Computed values

hexagonal yttrium oxysulfide, Cr atom occupying an Y lattice site | r²SCAN with HSE06 band edges | transition level above valence band (+2/+1): 0.07 eV | transition level below conduction band (+2/+1): 4.07 eV | transition level above valence band (+1/0): 1.50 eV | transition level below conduction band (+1/0): 2.64 eV | transition level above valence band (0/-1): 1.97 eV | transition level below conduction band (0/-1): 2.17 eV
hexagonal La2O3 (P-3m1), vacancy of La next to interstitial H | DFT-HSE06 (remark: the host may rearrange around v_La–H_i(0)) | transition level above valence band (0/-2): 1.44 eV | transition level below conduction band (0/-2): 3.87 eV
alpha-quartz germanium dioxide (P3$_1$21), O vacancy | r²SCAN with HSE06 band edges (remark: further charges may be stable) | transition level above valence band (+2/0): 2.47 eV | transition level below conduction band (+2/0): 3.00 eV
BaTe (P63/mmc), Ba vacancy | DFT-HSE06 (remark: further charges may be stable) | transition level above valence band (+2/0): 0.05 eV | transition level below conduction band (+2/0): 1.96 eV | transition level above valence band (0/-2): 0.49 eV | transition level below conduction band (0/-2): 1.52 eV
3R-molybdenum sulfide selenide, S vacancy | DD-RSH-CAM | transition level above valence band (0/-1): 0.74 eV | transition level below conduction band (0/-1): 0.60 eV | transition level above valence band (-1/-2): 1.22 eV | transition level below conduction band (-1/-2): 0.13 eV
β-hafnium molybdate, Pm atom occupying a Hf lattice site | DFT-HSE06 (remark: 4f levels left out) | transition level above valence band (+1/0): 0.65 eV | transition level below conduction band (+1/0): 3.72 eV | transition level above valence band (0/-1): 0.83 eV | transition level below conduction band (0/-1): 3.55 eV
Sr3Al2As4 (C2/c), As vacancy, site 8f at 0.16 0.08 0.57 | DD-RSH-CAM (remark: further charges may be stable) | transition level above valence band (0/-1): 1.43 eV | transition level below conduction band (0/-1): 0.48 eV
orthorhombic lithium indium diselenide, In antisite on the Li site | DFT-HSE06 (remark: further charges may be stable) | transition level above valence band (+2/+1): 2.00 eV | transition level below conduction band (+2/+1): 0.65 eV | transition level above valence band (+1/0): 2.04 eV | transition level below conduction band (+1/0): 0.61 eV
ordered Cd$_{0.75}$Zn$_{0.25}$O (Pmn2$_1$), O vacancy, 4b (0.23, 0.68, 0.6) | r²SCAN with HSE06 band edges (remark: further charges may be stable) | transition level above valence band (+2/0): 1.14 eV | transition level below conduction band (+2/0): 0.17 eV
B4 zinc oxide, complex formed by a N atom occupying an O lattice site and the Li interstitial | PBE0 (remark: N_O–Li_i(+4) may not be converged) | transition level above valence band (+4/+1): 0.44 eV
Mg$_6$SnO$_8$ (Fm-3m), Al atom occupying a Mg lattice site | DFT-HSE06 (remark: further charges may be stable; The perfect crystal gains by a distortion that a defect or a carrier set off in another calculation, so it is probably unstable at 0 K, and these numbers are for the undistorted form) | transition level above valence band (+1/0): 5.52 eV | transition level below conduction band (+1/0): 0.05 eV
BaSn(PO$_4$)$_2$ (C2/m), K atom occupying a Ba lattice site | DFT-HSE06 (remark: further charges may be stable) | transition level above valence band (0/-1): 0.60 eV | transition level below conduction band (0/-1): 5.34 eV